First-principles data

We ran BLYP on Nb4CN3 [Cm, monoclinic] and found that its calculated bandgap energy is 0.00 eV.

We ran GGA-PBEsol on In2PAs [P-4m2] (remark: doubtful: the gap is so narrow that the bands may be crossed or inverted) and found that its calculated bandgap energy is 0.06 eV.

When Rb5Cl4I [P4/mmm, tetragonal] is calculated with GW (G0W0 from PBE), the calculated bandgap energy is 6.23 eV.

When V2ScN2Br [P-6m2, hexagonal] (+3% uniaxial strain parallel to [1-100]) is calculated with optB88-vdW, the calculated bandgap energy is 0.00 eV.